Computed values

With HISS, we obtain for low-density amorphous InGaZnO4 (mass density 4.75 g/cm³) containing an H_i defect (168-atom sample no. 4, Fermi level at the conduction band minimum, against ½H2) (remark: a learned potential made the glass; not checked against measurements) a formation energy E^f[X^q] of the lowest-energy site, q = +1 of -0.75 eV, a ΔEf(q = -1) at the lowest-energy site, with q = -1 limited to the hydride of -0.44 eV and a most-stable-site formation energy (charge -1, OH plus two adjacent trapped electrons) of -0.74 eV. With r²SCAN, we obtain for SnO2 (tetragonal, P42/mnm) with 2.08% W occupancy of the Sn site (5.7×10²⁰ cm⁻³) (periodic array of neutral dopants, at the undoped r2SCAN lattice) (remark: not checked against measurements) a mean linear strain ε_lin if the fixed-cell constraint were released of 0.087 %, a lattice strain Δc/c₀ at zero stress of 0.201 %, a lattice strain ε⊥c for an unconstrained cell of 0.030 %, a doping-induced linear strain coefficient β (ε = βN) of 1.52 Å3 and a theoretical lattice-strain contribution to the doping-induced band gap change of -0.035 eV. Calculations on wurtzite AlN doped with 41.7% In on the cation sites (stress-free, one quasi-random Al28In20N48 cell) with r2SCAN+rVV10 (remark: not checked against measurements) yield a unit-cell dimension a of 3.277 Å and a c-axis lattice constant of 5.288 Å. Calculations on Mo(CO)6 adsorbed on a full inhibitor layer of 1,2,4-triazole (bound by triazole + NH2* → C2H2N3* + NH3; 3.4 per nm²) on amorphous Si3N4 with 4.3 NH2 and 4.3 NH per nm² (1.16 nm² cell) with transition-state theory on rev-vdW-DF2//r2SCAN+rVV10 (remark: not checked against measurements; one patch of a glass that a learned potential made; the slab has a lower form; with estimated vibrations) yield an Arrhenius E_des for intact molecular desorption at 250 °C of 0.42 eV, a log10 of the first-order rate constant for molecular desorption in s⁻¹ at 150 °C of 11.4, a log10 of the first-order rate constant for molecular desorption in s⁻¹ at 250 °C of 12.4 and a log10 of the first-order rate constant for molecular desorption in s⁻¹ at 350 °C of 13.0. Calculations on (cyclopentadienyl)tris(dimethylamido)hafnium adsorbed on a full inhibitor layer of methanethiol (bound by MeSH → CH3S* + ½ H2; 8.1 per nm²) on bare W(110) (1.48 nm² cell) with optB88-vdW//r2SCAN+rVV10 (remark: not checked against measurements) yield a ΔE_ads for the molecularly adsorbed state (negative = stable) of -0.90 eV. Calculations on an oxygen atom occupying a phosphorus lattice site in zinc blende gallium monophosphide (F-43m, no. 216) (net spin 1 μB at charge 0 and 0 μB at charge -1) with HSE06 + one-dimensional multiphonon theory (remark: one vibration describes it poorly; from an extrapolated curve; other routes probably dominate; such values missed their lab check badly, and real capture can be far faster) yield a direct non-radiative multiphonon capture cross-section for holes at 300 K, defect initially in charge state -1 of 5.8e-16 cm², a direct non-radiative multiphonon capture cross-section for holes at 150 K, defect initially in charge state -1 of 1.4e-16 cm², a direct non-radiative multiphonon capture cross-section for holes at 450 K, defect initially in charge state -1 of 1.2e-15 cm², a direct multiphonon hole capture coefficient at 300 K for the defect in charge state -1 of 8.3e-09 cm³/s and an Ea(σp) near 300 K, q = -1 before capture of 0.05 eV. With ωB97M-V//ωB97X-D3(BJ), we obtain for the gas-phase dissociation SbMe2(NHMe)⁺ → SbMe(NHMe)⁺ + CH3 (remark: not checked against measurements) a ΔE_diss(0 K) of 1.45 eV. With rev-vdW-DF2, we obtain for the AlI3/Cu(111) adsorption system a ΔZPE of adsorption of 0 eV, a net Bader charge of the adsorbate of 0.13 e, a ΔΦ upon adsorption (1 adsorbate per 0.9 nm²) of -0.04 eV and a wavenumber of the stiffest harmonic adsorbate mode of 383 1/cm.